DFT results

formula  space group  case  method  D(E) averaged from about 0.2 eV below to about 0.2 eV above EF [states/eV per atom]  ⟨vF⟩ [10⁵ m/s]
AgAuSn2  P-3m1  on the lattice of AgCuSn2  r2SCAN  0.323  11.40